- MoSe2, 2D sheet, 180°-twisted bilayer, Se-on-Se stacking: PBE+D2 ionization energy 5.31 eV
- MoSSe, 2D sheet, 180°-twisted bilayer, S-on-Se stacking: rev-vdW-DF2 (remark: doubtful) ionization energy 4.82 eV
- InGaSSe, 2D sheet, 180°-twisted bilayer, S-on-Se stacking: PBE+D3(BJ) (remark: doubtful) ionization energy 5.33 eV
- CdSc2Se4, 2D sheet: HSE03 ionization energy 5.75 eV
- WTe2, 2D sheet, bilayer, parallel stacking, Te over W: r2SCAN (remark: doubtful) ionization energy 4.82 eV
- Si3H, sheet, two layers, turned 180°, H over H: LDA ionization energy 4.73 eV
- Sb2SSeTe, 2D sheet, bilayer, parallel stacking, Te over Se: HSE03 (remark: doubtful) ionization energy 6.01 eV
- InSe, 2D sheet, 180°-twisted bilayer, Se-on-In stacking: HSE06@PBE ionization energy 6.03 eV
- MoS2, 2D sheet: PBE+D3(BJ) ionization energy 5.92 eV
- ordered In0.5Ga0.5Se, 2D sheet, 2L, θ = 180°, Se-over-hollow registry: LDA (remark: doubtful) ionization energy 5.78 eV
- MoSeTe, sheet, two layers, turned 180°, Se over Mo: PBE+D3(BJ) (remark: doubtful) ionization energy 4.16 eV
- GeSSe, 2D sheet: PBE+D3(BJ) (remark: doubtful) ionization energy 5.57 eV
- SnS2, sheet, two layers, turned 180°, S over S: r2SCAN+D3(BJ) ionization energy 7.08 eV
- SbGaSe2S, sheet: PBE+D3 (remark: doubtful) ionization energy 5.48 eV
- Ge2SbBiSe5, 2D sheet: RPBE (remark: doubtful) ionization energy 5.00 eV
- WS2, 2D sheet, 2L, parallel orientation, S eclipsing S: r2SCAN+rVV10 ionization energy 5.70 eV
- BiSbTe3, 2D sheet, 180°-twisted bilayer, Te-on-Te stacking: LDA ionization energy 5.17 eV
- CdF2, 2D sheet, 2L, θ = 0°, F aligned over a deeper F atom: HSEsol ionization energy 10.41 eV
- GaSe, 2D sheet, 180°-twisted bilayer, Se-on-Se stacking: PBE+D3(BJ) ionization energy 5.60 eV
- MoTe2, sheet, two layers, parallel, Te over Te: HSE06@PBE ionization energy 4.95 eV
- PbI2, 2D sheet: PBE+D3(BJ) ionization energy 6.33 eV
- ordered GaSe0.5S0.5, 2D sheet, parallel-stacked bilayer with S in the hollow position: r2SCAN+rVV10 (remark: doubtful) ionization energy 5.75 eV
- BiSbSeTe2, 2D sheet: LDA ionization energy 5.36 eV
- WSeTe, sheet, two layers, turned 180°, Se over Te: LDA (remark: doubtful) ionization energy 4.16 eV